the Sn₂GeSeTe₂(112̄0) surface (space group P3m1) (slab thickness = 6.4 Å) was studied in PBEsol, where its VBM depth below vacuum equals 4.53 eV.
Within r²SCAN, the scheelite hafnium germanate(001) surface (slab thickness = 5.3 Å) is found to have a VBM depth below vacuum of 7.71 eV.
Within HSE06@PBE, Br substituting for S (site 2 of 3) in a sheet of W2MoS3Se3 (1 in 9) is found to have a VBM depth below vacuum of 4.09 eV.
the ZnMgO₂(010) surface (space group Pmc2₁) (slab thickness = 5.6 Å) was studied in optB88-vdW, where its VBM depth below vacuum equals 5.32 eV.
Within HSE06@PBE, the AlGaO₃(112̄0) surface (space group R3c) (slab thickness = 7.3 Å) is found to have a VBM depth below vacuum of 8.38 eV.
the GaIn₂N₃(112̄0) surface (space group P3m1) (slab thickness = 3.4 Å) was studied in PBEsol, where its VBM depth below vacuum equals 5.55 eV.
Within HSE06@PBE, the (100) surface of CaZnBiF (space group P4/nmm) (8.4 Å film) is found to have a VBM depth below vacuum of 2.92 eV.
Within LDA, a two-dimensional crystal of WSSe (space group R3m) (3-layer slab) (remark: doubtful) is found to have a VBM depth below vacuum of 4.05 eV.
the SnMg₂SiN₄(100) surface (space group I4̄) (slab thickness = 4.7 Å) was studied in HSE06, where its VBM depth below vacuum equals 4.92 eV.
Within PBE+D3, the 4H-silicon carbide(101̄0) surface (space group P6₃mc) (H-terminated 8.0 Å slab) is found to have a VBM depth below vacuum of 5.02 eV.
the w-aluminum nitride(101̄0) surface (slab thickness = 13.5 Å) was studied in PBE, where its VBM depth below vacuum equals 5.64 eV. Experiment gives AlN (P63mc) an ionisation energy of 9.5 eV (air-exposed epitaxial film, unchanged after sputter and anneal, synchrotron ARUPS).
A sheet of Y2GeI2 (space group R-3m) (2 layers) was studied in LDA, where its VBM depth below vacuum equals 4.73 eV.
the rock-salt lead sulfide(001) surface (slab thickness = 14.7 Å) was studied in HSE06@PBE, where its VBM depth below vacuum equals 4.46 eV. In the lab, PbS (Fm-3m) shows an ionisation energy of 5 eV (photoemission threshold).
the hexagonal cadmium telluride(112̄0) surface (slab thickness = 11.5 Å) was studied in SCAN, where its VBM depth below vacuum equals 5.57 eV. Experiment gives CdTe (F-43m) an ionisation energy of 5.8 eV.
Within PBEsol, the alpha-HAlO₂(110) surface (slab thickness = 5.5 Å) (remark: doubtful: the cells may differ in a second way, such as a distortion that only some of them made, so their differences needn't come from the stated change) is found to have a VBM depth below vacuum of 6.95 eV.
the GaBN₂(112̄0) surface (space group R3m) (slab thickness = 7.2 Å) was studied in HSE06@PBE, where its VBM depth below vacuum equals 6.00 eV.